Calculated properties

r²SCAN predicts that a Ga atom (bonded to 4 O; 3.99 Å from the defect) at interstitial H (charge -1; as a hydroxyl; nearest metals In at 2.5 Å, In at 2.7 Å, Zn at 2.7 Å, In at 2.7 Å and In at 2.9 Å) in low-density a-InGaZnO$_{4}$ (ρ = 5.53 g/cm³) (remark: such values missed their lab check; a learned potential made the glass; metals trap two of the electrons, and in HSE06 such forms are almost never as stable as charge +1; includes a lasting rearrangement of the glass) has a ⁷¹Ga C_Q of -25.2 MHz and a quadrupolar asymmetry of 0.49.